First-principles data

La10Si3Sb3 (P-62m, hexagonal) by r2SCAN -> volume 31.8 A^3/atom